Simulation summary

Ge7Sn (space group P3m1) was studied in PET-OMAD-S (machine-learned potential), where its cell volume per atom equals 24.2 Å3/atom. In<sub>2</sub>HfSiO<sub>7</sub> (space group Cm) was studied in HSE06@PBE, where its theoretical band gap equals 4.40 eV.